Computed values

## Cs₃AgTe (space group Cmc2₁, No. 36)
PBE results
magnetic moment: 0.0 μB/atom

## LaSe₂ (space group P2₁/c, No. 14)
HSE06+D3 results
magnetic moment: 0.0 μB/atom

## TlAuSe3 (space group C2/c)
r2SCAN+rVV10 results
magnetic moment: 0.0 μB/atom

## ScTiGa₂ (space group Fm3̄m, No. 225)
r²SCAN results
magnetic moment: 0.0 μB/atom

## NaTcO₄ (space group I4̄2m, No. 121)
r²SCAN results
magnetic moment: 0.0 μB/atom

## PaRu₂Ga (space group P6₃/mmc, No. 194)
r²SCAN results
magnetic moment: 0.0 μB/atom

## La₄O₄Se₃ (space group Amm2, No. 38)
HSE06+D3 results
magnetic moment: 0.0 μB/atom

## BiTh₂ON (space group Cccm, No. 66)
r2SCANh results
magnetic moment: 0.0 μB/atom

## MgNiBr6 (space group Pnn2)
r2SCAN+rVV10 results
magnetic moment: 0.0 μB/atom

## Tb₂PtAl₆Si₄ (space group R3̄m, No. 166)
PBE results
remark: 4f moments left out
magnetic moment: 0.0 μB/atom

## Ca₂BN₂(N₃) (space group R3̄m, No. 166)
HSE06 results
magnetic moment: 0.0 μB/atom

## CrAl₆ (space group P312, No. 149)
r²SCAN results
remark: the magnetic order is undecided
magnetic moment: 0.0 μB/atom

## Gd₄In₂O₉ (space group C2/m, No. 12)
r²SCAN results
magnetic moment: 0.0 μB/atom

## RhAl2 (space group Pnma)
r²SCAN results
magnetic moment: 0.0 μB/atom

## Tl₄SnSe₃ (space group I4/mcm, No. 140)
HSE06+D3 results
magnetic moment: 0.0 μB/atom

## Rb₅Ca₂Y₅Se₁₂ (space group Pm, No. 6)
r2SCAN+rVV10 results
magnetic moment: 0.0 μB/atom

## Hf₂Ni₂OsIr₃ (space group Cmmm, No. 65)
r²SCAN results
magnetic moment: 0.0 μB/atom

## KFePO₄ (space group I4̄, No. 82)
r2SCAN+rVV10 results
magnetic moment: 0.0 μB/atom

## SrNi(CN)₄ (space group C2/m, No. 12)
r²SCAN results
magnetic moment: 0.0 μB/atom

## Ca₂In (space group Pnma, No. 62)
PBE results
magnetic moment: 0.0 μB/atom

## Li₉Pd₂ (space group C2/m, No. 12)
r²SCAN results
magnetic moment: 0.0 μB/atom

## MnSnF₆ (space group Fm3̄m, No. 225)
r2SCAN+U results
magnetic moment: 0.0 μB/atom

## LiZn₂InTe₄ (space group I4̄2m, No. 121)
r²SCAN results
magnetic moment: 0.0 μB/atom

## Ti₂FeCu₃Ga₂ (space group Pn3̄m, No. 224)
r²SCAN results
magnetic moment: 0.0 μB/atom

## PbNbS₃ (space group P2, No. 3)
r²SCAN results
magnetic moment: 0.0 μB/atom

## Al₃PS₃ (space group Pmn2₁, No. 31)
r2SCAN+rVV10 results
magnetic moment: 0.0 μB/atom

## CsYZnS₃ (space group Cmcm, No. 63)
r²SCAN results
magnetic moment: 0.0 μB/atom

## NdMn₂SiC (space group Cmcm, No. 63)
PBE results
remark: 4f moments left out
magnetic moment: 0.6 μB/atom

## SrCaCoN₂ (space group C2/m, No. 12)
r²SCAN results
magnetic moment: 0.0 μB/atom

## HoTaOs₂ (space group Fm3̄m, No. 225)
PBE results
remark: 4f moments left out
magnetic moment: 0.0 μB/atom

## Si₅O(PO₄)₆ (space group R3̄, No. 148)
r²SCAN results
magnetic moment: 0.0 μB/atom

## NiNb₂N₂ (space group I4/mmm, No. 139)
r²SCAN results
magnetic moment: 0.0 μB/atom